Calculated properties

YLiS₂ (I4₁/amd) was studied in MS0, where its ΔEf equals -2.04 eV atom⁻¹.
TaV3Pt4 (Fmm2) was studied in SevenNet-0 (machine-learned potential), where its ΔEf equals -0.62 eV atom⁻¹.
La5TaNbO12 (C2) was studied in BEEF-vdW (remark: doubtful: it includes the strain energy of another functional's geometry), where its ΔEf equals -3.36 eV atom⁻¹.
Within GGA-PBEsol, FeScGe (I4/mmm) is found to have a ΔEf of -0.64 eV atom⁻¹.